Calculated properties

Cu1 F6 Li4 (C2/m, #12)
functional: r2SCAN
crystal density: 3.28 g/cm^3
energy relative to competing phases: 52 meV/atom
cohesive energy (E_coh): 4.16 eV atom⁻¹

K1 Na1 Pt1 Te2 (C2/m, #12)
functional: r²SCAN+rVV10
crystal density: 5.77 g/cm^3
cohesive energy (E_coh): 3.48 eV atom⁻¹